Calculated properties

Si on C's site near the interface of nitrided SiO2 on the polar faces of 4H-SiC, 3.1 Å into the 4H-SiC from interface 2, the C face, (000-1), of 4H-SiC against nitrided SiO2, at a site bonded to 4 Si by DFT-HSE06 (remark: one site in one model; shallow levels aren't counted; includes a wider rearrangement of the stack) => q(E_F = E_VBM), 4H-SiC 4 e, most stable charge state when E_F lies at the CBM of 4H-SiC -2 e